Computed values

Compound & Space group & Functional & Result \\
\hline
Sn$_3$Se$_5$ & P2$_1$/m, #11 & r²SCAN+rVV10 & energy above the convex hull of competing phases 34 meV/atom; energy of cohesion 3.41 eV/atom \\
La$_{12}$Cu$_5$AlSi$_3$Se$_9$S$_{19}$ & P1, #1 & rev-vdW-DF2 & energy above the convex hull of competing phases 21 meV/atom \\
TiNbSn$_2$ & Pmm2, #25 & r2SCAN & energy above the convex hull of competing phases 26 meV/atom; energy of cohesion 4.65 eV/atom; DOS at E$_F$ 0.38 per eV per atom \\
FeZn & P4/mmm & r2SCAN & energy above the convex hull of competing phases 10 meV/atom; DOS at E$_F$ 0.40 per eV per atom \\
FeNb$_2$O$_7$ & P$\bar{1}$, #2 & r²SCAN+U+rVV10 & energy above the convex hull of competing phases 56 meV/atom \\
CaCSbF & Pm, #6 & r2SCAN & energy above the convex hull of competing phases 67 meV/atom; energy of cohesion 5.08 eV/atom; DOS at E$_F$ 0.08 per eV per atom \\
Tl$_3$PbNi$_4$O$_{14}$ & R$\bar{3}$m, #166 & r2SCAN & energy above the convex hull of competing phases 16 meV/atom; DOS at E$_F$ 0.34 per eV per atom \\
Au$_2$GaSi$_2$ & P2$_1$/m, #11 & r2SCAN & energy above the convex hull of competing phases 11 meV/atom \\
Na$_2$Be$_2$Ni$_7$ScAl$_{12}$O$_{36}$ & Pm, #6 & r2SCAN & energy above the convex hull of competing phases 42 meV/atom \\
Co2CuGe3 & P21/c & r2SCAN & energy above the convex hull of competing phases 36 meV/atom; energy of cohesion 4.20 eV/atom; DOS at E$_F$ 0.16 per eV per atom \\
Ni3CuCd4Zn4 & Pm & r²SCAN+rVV10 & energy above the convex hull of competing phases 39 meV/atom; DOS at E$_F$ 0.34 per eV per atom \\
YScZrO$_5$ & P$\bar{1}$, #2 & r2SCAN & energy above the convex hull of competing phases 35 meV/atom; energy of cohesion 7.31 eV/atom \\
PtAl$_4$Ge$_5$ & P$\bar{1}$, #2 & r2SCAN & energy above the convex hull of competing phases 2 meV/atom; DOS at E$_F$ 0.14 per eV per atom \\
BiTeS4 & P1 & r²SCAN+rVV10 & energy above the convex hull of competing phases 46 meV/atom \\
Ca$_2$FeCu$_2$ZnAs$_4$ & P3m1, #156 & r2SCAN & energy above the convex hull of competing phases 47 meV/atom; energy of cohesion 3.57 eV/atom; DOS at E$_F$ 0.28 per eV per atom \\
Pd8Si & C2/m & r2SCAN & energy above the convex hull of competing phases -2 meV/atom; DOS at E$_F$ 0.72 per eV per atom \\